Relaxed structures from a DFT study of Ni on W's site beside an adatom of H in free-standing monolayer 2H-WSe2

They can include metastable forms and reference structures, such as a clean host or a free molecule. Learned potentials proposed many of the starting structures, and made any amorphous part.

A slab (HNiSe72W35, charge +2, net moment 1 μB), relaxed in rev-vdW-DF2:
109
Lattice="19.8263 0 0 -9.9132 17.1701 0 0 0 19" pbc="T T F"
Se 3.33 1.923 7.14
Se 0.012 2.013 7.149
Se 1.673 4.84 7.132
Se -4.901 16.201 7.135
Se 16.523 1.848 7.239
Se 6.632 1.913 7.166
Se 9.925 1.908 7.188
Se 13.221 1.896 7.219
Se 14.864 4.748 7.202
Se -1.658 4.801 7.155
Se 4.975 4.787 7.164
Se 8.272 4.774 7.183
Se 11.568 4.764 7.197
Se -3.314 7.629 7.188
Se 6.616 7.638 7.189
Se 9.912 7.631 7.196
Se 13.212 7.625 7.185
Se -0.001 7.653 7.177
Se 3.316 7.653 7.18
Se -4.966 10.487 7.188
Se -1.652 10.496 7.183
Se 1.658 10.505 7.196
Se 4.96 10.501 7.212
Se 8.251 10.493 7.22
Se 11.547 10.491 7.205
Se -6.597 13.338 7.159
Se -3.294 13.347 7.181
Se 0.011 13.356 7.195
Se 3.318 13.362 7.239
Se 9.862 13.363 7.241
Se -8.198 16.181 7.167
Se -1.633 16.216 7.182
Se 1.663 16.215 7.215
Se 6.605 13.362 7.266
Se 4.964 16.202 7.264
Se 8.426 16.303 7.647
Ni 0.488 0.313 8.693
W 1.673 2.949 8.805
W 4.97 2.872 8.837
W 0.01 5.732 8.848
W -6.538 17.149 8.809
W 6.615 0.004 8.852
W 9.91 0.008 8.88
W 13.206 0.002 8.919
W 8.268 2.863 8.864
W 11.563 2.858 8.887
W 14.872 2.851 8.905
W 18.127 2.929 8.859
W 3.316 5.734 8.851
W 6.614 5.724 8.864
W 9.914 5.722 8.875
W 13.219 5.726 8.878
W 16.523 5.714 8.87
W -1.657 8.59 8.865
W 1.655 8.589 8.867
W 4.962 8.58 8.879
W 8.259 8.577 8.888
W 11.569 8.576 8.879
W 14.858 8.579 8.871
W -3.307 11.441 8.866
W -0.005 11.446 8.876
W 3.3 11.438 8.899
W 6.601 11.429 8.919
W 9.904 11.439 8.909
W 13.211 11.452 8.872
W 11.582 14.22 8.867
W -4.956 14.316 8.851
W -1.65 14.31 8.868
W 1.643 14.307 8.9
W 8.216 14.205 9.024
W 4.953 14.304 8.957
W 6.508 17.164 9.018
Se 0.011 1.883 10.396
Se -8.313 16.248 10.386
Se 3.299 1.908 10.489
Se 6.605 1.913 10.535
Se 1.664 4.791 10.538
Se 4.96 4.765 10.536
Se -3.306 7.631 10.549
Se -0.001 7.634 10.541
Se 3.303 7.625 10.55
Se -3.308 13.355 10.541
Se -4.946 16.219 10.54
Se 9.901 1.913 10.565
Se 13.2 1.922 10.59
Se 16.534 1.947 10.614
Se -1.633 4.804 10.559
Se 8.26 4.767 10.552
Se 11.563 4.774 10.562
Se 14.868 4.78 10.565
Se 6.607 7.615 10.564
Se 9.917 7.621 10.564
Se 13.219 7.629 10.566
Se -4.959 10.491 10.551
Se -1.66 10.49 10.555
Se 1.637 10.481 10.565
Se 4.938 10.46 10.584
Se 8.261 10.461 10.591
Se 11.577 10.476 10.567
Se -0.02 13.349 10.567
Se 3.268 13.332 10.599
Se 9.954 13.32 10.624
Se -6.578 13.355 10.565
Se -1.663 16.22 10.55
Se 1.617 16.217 10.582
Se 6.549 13.27 10.664
Se 4.86 16.202 10.663
Se 8.177 16.156 10.767
H 7.291 15.649 11.868

A slab (HNiSe72W35, charge +1), relaxed in rev-vdW-DF2:
109
Lattice="19.8263 0 0 -9.9132 17.1701 0 0 0 19" pbc="T T F"
Se -1.666 4.836 7.142
Se 4.892 16.195 7.142
Se 3.324 1.865 7.249
Se 6.612 1.898 7.231
Se 9.903 1.907 7.202
Se 13.197 1.91 7.176
Se 16.504 1.918 7.151
Se 0.003 2 7.166
Se 1.662 4.796 7.17
Se 4.964 4.756 7.217
Se 8.261 4.766 7.208
Se 11.558 4.774 7.195
Se 14.857 4.786 7.176
Se 3.313 7.631 7.201
Se 6.614 7.628 7.202
Se 9.916 7.633 7.209
Se 13.213 7.64 7.202
Se -3.314 7.653 7.193
Se 0.002 7.65 7.193
Se -4.961 10.505 7.224
Se -1.66 10.506 7.208
Se 1.649 10.495 7.197
Se 4.961 10.486 7.201
Se 8.276 10.493 7.218
Se 11.576 10.495 7.232
Se 3.289 13.344 7.193
Se 6.591 13.333 7.171
Se -0.015 13.355 7.208
Se -1.665 16.214 7.224
Se 1.629 16.213 7.193
Se 8.182 16.167 7.167
Se -6.615 13.373 7.277
Se -3.323 13.365 7.25
Se 9.961 13.359 7.25
Se -4.976 16.212 7.276
Se -8.457 16.329 7.653
Ni 19.292 0.308 8.696
W -1.662 2.947 8.813
W 14.86 2.868 8.844
W 6.53 17.136 8.813
W 6.623 -0.001 8.928
W 9.913 0.004 8.889
W 13.207 0 8.861
W 1.725 2.927 8.875
W 4.969 2.859 8.918
W 8.268 2.863 8.898
W 11.563 2.862 8.874
W -3.31 5.733 8.861
W -0.008 5.728 8.861
W 3.301 5.723 8.885
W 6.613 5.728 8.891
W 9.914 5.723 8.886
W 13.216 5.725 8.874
W -1.655 8.591 8.879
W 1.657 8.589 8.878
W 4.963 8.581 8.884
W 8.259 8.579 8.891
W 11.568 8.579 8.898
W 14.866 8.583 8.889
W -6.601 11.435 8.929
W -3.302 11.442 8.91
W 0.001 11.446 8.888
W 3.303 11.44 8.878
W 6.608 11.45 8.885
W 9.921 11.437 8.919
W 8.241 14.213 8.876
W -1.647 14.309 8.91
W 1.646 14.308 8.879
W 4.948 14.313 8.861
W 3.392 0.017 9.025
W 11.594 14.224 9.026
W -4.957 14.308 8.964
Se -0.001 1.859 10.393
Se 8.303 16.242 10.394
Se 13.226 1.911 10.542
Se 16.534 1.901 10.49
Se -1.659 4.783 10.549
Se 14.872 4.761 10.542
Se 4.942 16.215 10.549
Se 6.634 1.921 10.599
Se 9.928 1.912 10.572
Se 3.314 1.962 10.629
Se 1.635 4.8 10.573
Se 4.962 4.788 10.577
Se 8.267 4.775 10.574
Se 11.571 4.766 10.56
Se -3.302 7.624 10.559
Se 0 7.632 10.551
Se 3.305 7.634 10.564
Se 6.608 7.631 10.574
Se 9.911 7.623 10.574
Se 13.222 7.616 10.572
Se -4.941 10.466 10.593
Se -1.64 10.483 10.576
Se 1.657 10.49 10.566
Se 4.955 10.491 10.565
Se 8.248 10.478 10.577
Se 11.567 10.465 10.6
Se -3.275 13.338 10.606
Se 0.014 13.349 10.576
Se 9.871 13.319 10.63
Se 3.303 13.354 10.552
Se 6.574 13.354 10.574
Se -1.621 16.216 10.593
Se 1.659 16.218 10.559
Se -6.562 13.285 10.666
Se -4.873 16.211 10.666
Se -8.2 16.181 10.761
H -7.31 15.668 11.858

A slab (HNiSe72W35, net moment 1 μB), relaxed in rev-vdW-DF2:
109
Lattice="19.8263 0 0 -9.9132 17.1701 0 0 0 19" pbc="T T F"
Se 6.614 1.898 7.246
Se 9.904 1.905 7.217
Se 13.201 1.906 7.19
Se 16.513 1.912 7.166
Se 0.013 2.007 7.176
Se -1.662 4.841 7.152
Se 1.663 4.793 7.185
Se 4.963 4.759 7.234
Se 8.261 4.766 7.223
Se 11.56 4.772 7.21
Se 14.863 4.784 7.19
Se 3.311 7.633 7.216
Se 6.612 7.629 7.22
Se 9.916 7.632 7.224
Se 13.215 7.639 7.217
Se -3.312 7.656 7.207
Se 0.002 7.652 7.208
Se -4.962 10.509 7.236
Se -1.662 10.508 7.222
Se 1.647 10.496 7.213
Se 4.958 10.486 7.216
Se 8.273 10.492 7.235
Se 11.576 10.493 7.246
Se 3.287 13.341 7.209
Se 6.594 13.333 7.186
Se -0.018 13.355 7.222
Se -1.669 16.213 7.236
Se 1.627 16.21 7.208
Se 4.889 16.189 7.152
Se 8.182 16.155 7.177
Se 3.336 1.872 7.255
Se 9.96 13.344 7.256
Se -6.627 13.381 7.29
Se -3.329 13.368 7.262
Se -4.989 16.218 7.29
Se -8.494 16.35 7.666
Ni 19.257 0.329 8.701
W -1.65 2.956 8.821
W 6.528 17.121 8.822
W 9.911 0 8.903
W 1.749 2.925 8.891
W 4.972 2.86 8.932
W 8.27 2.863 8.911
W 11.566 2.859 8.886
W 14.865 2.864 8.854
W -3.305 5.734 8.874
W -0.008 5.731 8.874
W 3.297 5.729 8.9
W 6.614 5.727 8.905
W 9.915 5.722 8.9
W 13.22 5.723 8.886
W -4.958 8.587 8.903
W -1.655 8.594 8.893
W 1.657 8.591 8.894
W 4.959 8.583 8.9
W 8.26 8.578 8.906
W 11.569 8.576 8.912
W -6.599 11.438 8.939
W -3.304 11.444 8.922
W -0.001 11.447 8.902
W 3.301 11.439 8.894
W 6.599 11.449 8.901
W 9.922 11.434 8.933
W 8.255 14.192 8.892
W -1.65 14.309 8.922
W 1.643 14.306 8.893
W 4.946 14.311 8.874
W -3.293 17.165 8.939
W 3.294 17.164 8.874
W 3.372 0.036 9.03
W 11.567 14.23 9.031
W -4.963 14.311 8.973
Se 0.007 1.851 10.393
Se 8.315 16.239 10.392
Se 16.544 1.895 10.492
Se 6.635 1.918 10.61
Se 9.93 1.909 10.583
Se 13.232 1.907 10.552
Se 3.325 1.967 10.647
Se -1.655 4.782 10.563
Se 1.635 4.798 10.587
Se 4.962 4.79 10.589
Se 8.268 4.774 10.587
Se 11.574 4.764 10.571
Se 14.877 4.757 10.552
Se -3.301 7.626 10.571
Se -0.001 7.633 10.564
Se 3.303 7.636 10.581
Se 6.607 7.632 10.587
Se 9.913 7.622 10.587
Se 13.225 7.615 10.583
Se -4.943 10.471 10.605
Se -1.643 10.486 10.589
Se 1.653 10.492 10.58
Se 4.952 10.491 10.581
Se 8.245 10.477 10.589
Se 11.57 10.464 10.61
Se -3.284 13.342 10.616
Se 0.01 13.35 10.589
Se 9.872 13.306 10.648
Se 3.302 13.354 10.565
Se 6.575 13.354 10.588
Se -1.627 16.215 10.605
Se 1.658 16.216 10.572
Se 4.945 16.212 10.564
Se -6.577 13.297 10.669
Se -4.891 16.217 10.669
Se -8.229 16.197 10.753
H -7.336 15.681 11.848

A slab (HNiSe72W35, charge -1), relaxed in rev-vdW-DF2:
109
Lattice="19.8263 0 0 -9.9132 17.1701 0 0 0 19" pbc="T T F"
Se 9.905 1.903 7.228
Se 13.204 1.902 7.2
Se 16.519 1.909 7.172
Se 0.025 2.004 7.187
Se -1.657 4.844 7.158
Se 1.666 4.797 7.194
Se 4.962 4.765 7.25
Se 8.26 4.766 7.237
Se 11.562 4.772 7.222
Se 14.868 4.784 7.2
Se 3.309 7.636 7.229
Se 6.611 7.63 7.236
Se 9.916 7.633 7.237
Se 13.217 7.64 7.228
Se -3.311 7.659 7.218
Se 0.003 7.654 7.221
Se -4.964 10.513 7.247
Se -1.663 10.511 7.232
Se 1.644 10.498 7.225
Se 4.955 10.486 7.229
Se 8.268 10.491 7.249
Se 3.286 13.34 7.221
Se 6.592 13.329 7.193
Se -0.021 13.355 7.232
Se 8.19 16.147 7.187
Se -1.674 16.212 7.247
Se 1.625 16.208 7.218
Se 4.89 16.183 7.157
Se 3.35 1.878 7.265
Se 6.615 1.897 7.261
Se 11.577 10.493 7.261
Se 9.962 13.33 7.265
Se -6.637 13.392 7.297
Se -3.336 13.373 7.277
Se -5.003 16.222 7.297
Se -8.529 16.371 7.673
Ni 19.244 0.336 8.695
W -1.647 2.96 8.824
W 6.526 17.117 8.824
W 1.768 2.932 8.901
W 4.974 2.864 8.944
W 8.274 2.862 8.923
W 11.569 2.857 8.895
W 14.87 2.861 8.859
W -3.298 5.737 8.882
W -0.006 5.731 8.884
W 3.29 5.737 8.914
W 6.615 5.728 8.919
W 9.916 5.722 8.912
W 13.223 5.723 8.895
W -4.957 8.59 8.913
W -1.655 8.598 8.903
W 1.656 8.594 8.906
W 4.955 8.586 8.914
W 8.26 8.577 8.919
W 11.571 8.574 8.923
W -6.595 11.449 8.949
W -3.306 11.446 8.932
W -0.004 11.449 8.913
W 3.298 11.438 8.906
W 9.919 11.431 8.944
W 6.59 11.452 8.913
W 8.258 14.173 8.901
W -1.652 14.31 8.932
W 1.64 14.305 8.903
W 4.947 14.31 8.883
W -3.3 17.157 8.949
W -0.004 17.168 8.913
W 3.296 17.158 8.882
W 3.37 0.053 9.038
W 11.552 14.226 9.038
W -4.974 14.319 8.982
Se 0.015 1.835 10.389
Se 8.331 16.239 10.388
Se 16.55 1.892 10.492
Se 6.637 1.915 10.617
Se 9.933 1.907 10.592
Se 13.238 1.904 10.557
Se -1.65 4.777 10.572
Se 1.633 4.797 10.602
Se 4.96 4.795 10.6
Se 8.27 4.773 10.598
Se 11.578 4.762 10.579
Se 14.883 4.754 10.557
Se -3.3 7.626 10.58
Se -0.002 7.633 10.573
Se 3.3 7.639 10.595
Se 6.606 7.633 10.599
Se 9.915 7.622 10.598
Se 13.228 7.615 10.592
Se -4.945 10.476 10.614
Se -1.646 10.489 10.6
Se 1.65 10.494 10.591
Se 4.948 10.493 10.594
Se 8.241 10.478 10.6
Se 11.573 10.465 10.617
Se -3.292 13.348 10.622
Se 0.007 13.351 10.6
Se 3.302 13.355 10.573
Se 6.575 13.357 10.601
Se -1.632 16.215 10.614
Se 1.659 16.215 10.58
Se 4.951 16.21 10.571
Se 3.333 1.974 10.66
Se -6.587 13.308 10.681
Se 9.87 13.297 10.66
Se -8.256 16.213 10.741
Se -4.905 16.221 10.681
H -7.361 15.698 11.843

A slab (HNiSe72W35, charge -2, net moment 1 μB), relaxed in rev-vdW-DF2:
109
Lattice="19.8263 0 0 -9.9132 17.1701 0 0 0 19" pbc="T T F"
Se 9.902 1.903 7.234
Se 13.202 1.903 7.207
Se 16.508 1.916 7.176
Se 0.022 2 7.192
Se -1.656 4.837 7.164
Se 1.662 4.806 7.19
Se 8.256 4.765 7.244
Se 11.56 4.773 7.228
Se 14.866 4.786 7.207
Se 3.308 7.636 7.236
Se 6.609 7.631 7.242
Se 9.914 7.637 7.244
Se 13.217 7.643 7.234
Se -3.308 7.657 7.222
Se 0.003 7.654 7.226
Se -1.657 10.508 7.236
Se 1.646 10.496 7.228
Se 4.955 10.487 7.236
Se 3.287 13.34 7.226
Se 6.583 13.328 7.19
Se -0.015 13.352 7.235
Se 1.629 16.206 7.222
Se 4.896 16.186 7.164
Se 8.192 16.15 7.192
Se 3.333 1.866 7.284
Se 6.607 1.894 7.266
Se 4.956 4.76 7.255
Se -4.957 10.509 7.251
Se 8.269 10.498 7.255
Se 11.577 10.501 7.267
Se -6.612 13.382 7.287
Se -3.322 13.365 7.278
Se 9.964 13.35 7.283
Se -4.981 16.205 7.286
Se -1.666 16.209 7.251
Se -8.469 16.336 7.661
Ni 19.204 0.359 8.719
W -1.675 2.961 8.835
W 6.511 17.14 8.835
W 4.965 2.86 8.948
W 8.269 2.859 8.927
W 11.564 2.857 8.9
W 14.867 2.863 8.867
W 1.739 2.954 8.899
W -3.295 5.741 8.887
W -0.003 5.732 8.888
W 3.284 5.736 8.919
W 6.61 5.728 8.924
W 9.914 5.723 8.916
W 13.221 5.726 8.9
W -4.953 8.588 8.916
W -1.654 8.598 8.908
W 1.656 8.596 8.911
W 4.954 8.587 8.92
W 8.257 8.582 8.924
W 11.572 8.579 8.927
W -3.297 11.441 8.936
W 0 11.447 8.918
W 3.297 11.438 8.911
W 9.919 11.44 8.948
W 6.588 11.458 8.919
W 8.226 14.187 8.9
W -1.643 14.305 8.936
W 1.641 14.303 8.908
W 4.948 14.307 8.889
W 0 17.166 8.916
W 3.295 17.153 8.887
W 3.404 0.014 9.033
W -6.584 11.45 8.952
W 11.601 14.215 9.033
W -4.956 14.309 8.983
W -3.295 17.147 8.952
Se 0.011 1.843 10.397
Se 8.323 16.24 10.397
Se 16.535 1.9 10.511
Se 6.629 1.91 10.619
Se 9.929 1.906 10.595
Se 13.232 1.904 10.561
Se 3.311 1.958 10.644
Se -1.652 4.778 10.578
Se 1.63 4.801 10.613
Se 4.953 4.789 10.604
Se 8.265 4.771 10.6
Se 11.576 4.763 10.583
Se 14.881 4.759 10.561
Se -3.298 7.626 10.585
Se -0.002 7.633 10.578
Se 3.299 7.638 10.598
Se 6.604 7.633 10.603
Se 9.914 7.627 10.601
Se 13.227 7.618 10.595
Se -4.938 10.472 10.617
Se -1.64 10.486 10.605
Se 1.651 10.493 10.598
Se 4.947 10.494 10.598
Se 8.242 10.485 10.604
Se 11.574 10.474 10.619
Se -3.279 13.34 10.627
Se 0.012 13.348 10.605
Se 9.873 13.322 10.645
Se 3.302 13.355 10.578
Se 6.571 13.358 10.613
Se -1.625 16.211 10.617
Se 1.66 16.213 10.585
Se 4.949 16.211 10.578
Se -6.564 13.298 10.691
Se -8.24 16.204 10.717
Se -4.885 16.205 10.691
H -7.357 15.697 11.836
